Simulation summary

[r2SCAN+U+rVV10] GaCoBi2O6 (P2_1/c), no spin: volume = 11 Å³ per atom